| Formula | Symmetry | Case | Theory | Remark | Result | measured |
|---|---|---|---|---|---|---|
| InAu4Sc5(101) | #123 | thickness t = 6.6 Å | DFT-HSE06 | - | density of states within about 0.2 eV of the Fermi energy 0.489 states/eV per atom | - |
| AlB2-type vanadium diboride | - | - | BEEF-vdW | - | density of states within about 0.4 eV of the Fermi energy 0.391 states/eV per atom | - |
| Zn2CuPd | #123 | neutral Cu on the Zn site, 32 atoms/cell | r2SCAN+rVV10 | - | density of states within about 0.4 eV of the Fermi energy 0.318 states/eV per atom | - |
| MnFe2PdNi2 | - | (110) film, about 7 Å thick (on the ordered crystal's own axes), with Pt for the outermost Mn | HSEsol | - | theoretical bandgap 0.0 eV | - |
| chalcopyrite MgSiAs2 | I-42d | Bi substituting for Mg, 1 in 16 | r2SCAN-L | doubtful: it includes the strain energy of another functional's geometry | substitution energy 3.1 eV | - |
| TiGeO4 | #18 | neutral O vacancy (next to 2 Ge and 1 Ti), relative to the pure elements, supercell of 24 atoms | DFT-HSE06 | - | energy of formation 4.2 eV | - |
| In3PtY4 | #123 | - | DFT-r2SCAN | - | theoretical bandgap 0.0 eV | - |
| digallium pentatelluride (Ga2Te5) | #87 | In incorporated on the Ga sublattice, 1 of 8 replaced | TM | doubtful: it includes the strain energy of another functional's geometry | substitution energy 0.1 eV | - |
| InGa2Sb3 | P3m1 | Si substituting for Sb (site 3 of 6), 1 in 18 | DFT-r2SCAN | - | substitution energy 0.9 eV | - |
| ordered In0.25Al0.75BAs2 | #8 | O incorporated on the As sublattice (site 7 of 8), 1 of 24 replaced | r2SCAN+SOC | - | density of states within about 0.4 eV of the Fermi energy 0.088 states/eV per atom | - |
| Zn3Ag9La | #2 | - | DFT-r2SCAN | - | unit-cell parameter a 5.270 Å; lattice parameter b 7.051 Å; lattice parameter c 7.204 Å | - |
| BaRhTeO6 | P312 | (11-20) surface, 10.5 Å film | DFT-PBEsol | - | conduction band minimum below the vacuum level 4.9 eV | - |
| CuSr2(101) | #140 | thickness t = 7.7 Å | DFT-r2SCAN | - | mean nearest-neighbour (NN) spacing 2.910 Å; slab thickness d between the centres of the outermost atoms 6.067 Å; separation of the closest pair of atoms 2.572 Å | - |
| Ga7P2Sb5 | #8 | Si incorporated on the Ga sublattice (site 1 of 7), 1 of 21 replaced | SOGGA11 | - | substitution energy 0.8 eV | - |
| plumboselite (Pb3SeO5) | Cmc21 | sheet, 1 layer | rVV10 | - | energy of cleavage 0.7 J/m2 | - |
| Co7Zr4Ge3Si3 | #160 | neutral Zr vacancy (13-fold site), relative to the pure elements, supercell of 34 atoms | r2SCAN+rVV10 | doubtful: it includes the strain energy of another functional's geometry | energy of formation 4.2 eV | - |
| TiNb7Al4C4 | P3m1 | - | PET-OMat-S (machine-learned potential) | - | bulk modulus B_0 157 GPa | - |
| Pt6Ba2SiAs(11-20) | #166 | thickness t = 13.4 Å | DFT-r2SCAN | - | density of states within about 0.2 eV of the Fermi energy 0.279 states/eV per atom | - |
| Ga2Cu2ZrY(11-20) | #187 | thickness t = 4.2 Å | vdW-DF2 | - | vacuum work function 4.3 eV | - |
| spinel nickel orthogermanate | - | Nb incorporated on the Ge sublattice, 1 of 4 replaced | DSH | doubtful: the moment doesn't fit the electron count, so bands are partly filled on this k-mesh | theoretical largest E_g near the Fermi energy 4.122 eV; theoretical HOMO-LUMO gap 0.000 eV; net magnetic moment of the simulation cell (spin only) 15.25 μB; maximum local spin moment 1.830 μB | - |
| cinnabar (mercury(II) sulfide) | - | - | HSE06+D3 | - | theoretical largest E_g near the Fermi energy 2.580 eV; theoretical HOMO-LUMO gap 2.580 eV | band gap = 2.1 eV (red form) |
| RuY3Mg7 | #194 | Ni incorporated on the Ru sublattice, 1 of 4 replaced | DFT-r2SCAN | - | unit-cell parameter a 10.21 Å; lattice parameter c 6.016 Å; ⟨d⟩ from the doped site to its 8 NNs 2.795 Å; ΔV/V (per-atom volumes) -0.384 % | - |
| ordered Zr3In0.5Al0.5 | #123 | Zn incorporated on the In sublattice, 1 of 4 replaced | BEEF-vdW | - | density of states within about 0.4 eV of the Fermi energy 0.915 states/eV per atom | - |
| NiCoRu2(11-20) | #187 | thickness t = 7.8 Å | OFR2 | - | vacuum work function 4.5 eV | - |
| rock-salt indium(II) selenide | #225 | - | DFT-PBEsol | - | density of states within about 0.4 eV of the Fermi energy 0.432 states/eV per atom | - |
| scandium orthoaluminate perovskite(100) | - | thickness t = 10.4 Å | rigid-ion Morse (force field) | - | specific surface energy 2.2 J/m2 | - |
| KInH | R-3m | neutral In vacancy, 24-atom cell | LAK | doubtful: the moment doesn't fit the electron count, so bands are partly filled on this k-mesh | net magnetic moment of the simulation cell (spin only) 0.815 μB; maximum local spin moment 0.055 μB | - |
| CdSn4Se5 | I4/m | (100) surface, 9.3 Å film | HISS | - | theoretical bandgap 1.2 eV | - |
| In3Mg4(0001) | #176 | thickness t = 7.9 Å | DFT-HSE06 | - | vacuum work function 3.8 eV | - |
| iridium monoboride (IrB) | #129 | (100) facet, thickness t = 4.3 Å | MACE-MPA-0 (machine-learned potential) | - | specific surface energy 2.2 J/m2 | - |
| bismuth orthoniobate (BiNbO4) | #15 | - | HISS+SOC | - | theoretical bandgap 4.0 eV | BiNbO4 (phase not stated): band gap = 2.6 eV |
| Al2Ga4AsP5 | P1 | - | DFT-r2SCAN | - | strong-absorption edge at α = 10 × 10⁴ cm⁻¹ 3.063 eV; power reflection coefficient at 589 nm 29.11 %; real refractive index (589 nm) 3.343; extinction coefficient k at 589 nm 0.001; real refractive index (193 nm) 1.558; extinction coefficient k at 193 nm 2.955 | - |